Calculated properties

At the ωB97M-V/SMD//B3LYP-D4 with no outer waters level, aqueous [Co(C4H5NO4)(H2O)3] (octahedral, quartet, ligand bound by 1 amine N and 2 carboxyl O; ligand, in any protonation state: iminodiacetate) shows an intrinsic atomic orbital charge on Co of 1.39 e, an intrinsic atomic orbital charge on the iminodiacetate ligand of -1.64 e, a mean intrinsic atomic orbital charge per water ligand of 0.08 e, an intrinsic atomic orbital charge on the most positive H of 0.432 e and a spin population on Co of 2.77.
According to ωB97M-V/SMD//B3LYP-D4 with no outer waters, aqueous [Co(C2H8N2)2(H2O)2]²⁺ (octahedral, quartet, ligand bound by 4 amine N; ligand, in any protonation state: ethylenediamine) has an intrinsic atomic orbital charge on Co of 1.35 e, a mean intrinsic atomic orbital charge per ethylenediamine ligand of 0.25 e, a mean intrinsic atomic orbital charge per water ligand of 0.08 e, an intrinsic atomic orbital charge on the most positive H of 0.430 e and a spin population on Co of 2.76.